Simulation summary

| compound | case | method | remark | lower estimate of log10 of the relative uptake rate, W(110) vs. SiO2, at T = 150 °C | lower estimate of log10 of the relative uptake rate, W(110) vs. SiO2, at T = 250 °C | lower estimate of log10 of the relative uptake rate, W(110) vs. SiO2, at T = 350 °C | log10(uptake rate on W(110) / uptake rate on SiO2) at 150 °C, upper limit | log10(uptake rate on W(110) / uptake rate on SiO2) at 250 °C, upper limit | log10(uptake rate on W(110) / uptake rate on SiO2) at 350 °C, upper limit |
|---|---|---|---|---|---|---|---|---|---|
| pristine W(110) compared to a-SiO2 with a surface OH density of 4.1 per nm² | initial uptake of HfI4 after the inhibitor butanal (100 Pa; a full layer wherever it stays), gas-phase precursor at a pressure of 10 Pa | transition-state theory on optB88-vdW//r2SCAN+rVV10 (no better than guessing on published processes) | r2SCAN+rVV10 missed its lab check on sticking probabilities; first steps on ideal surfaces, not a film's selectivity; one patch of a glass that a learned potential made; the limits are for a further step that takes 1 s or no time; the reference surface relaxed to a lower form; the slab has a lower form; this approach missed its lab check on selectivity; uptake on W(110) is rough | -28.0 | -24.6 | -23.5 | -4.0 | -4.3 | -4.5 |